First-principles data

When Li3Lu2ScTe6 (P-31m) is calculated with r²SCAN+D3(BJ)-ATM, the directional harmonic mean hole mass ⟨1/mh*⟩⁻¹ is 0.302 m0, the maximum phonon frequency at Γ (simulation cell) is 291.2 cm-1 and the ΔE_mix vs. P3̄m1 LiLuTe₂ and P3̄m1 LiScTe₂ is 2.863 meV per atom. We ran MS-B86bl on Mg2Zn3STe4 (R3m) and found that its directional harmonic mean hole mass ⟨1/mh*⟩⁻¹ is 0.292 m0. We ran r2SCAN meta-GGA on Li₂BaSbP (I4mm, No. 107) (remark: doubtful: the gap is so narrow that the bands may be inverted) and found that its directional harmonic mean hole mass ⟨1/mh*⟩⁻¹ is 0.381 m0. We ran r2SCAN meta-GGA on ordered AgBa₀.₅Sr₀.₅Sb (P4̄m2, No. 115) and found that its directional harmonic mean hole mass ⟨1/mh*⟩⁻¹ is 0.320 m0.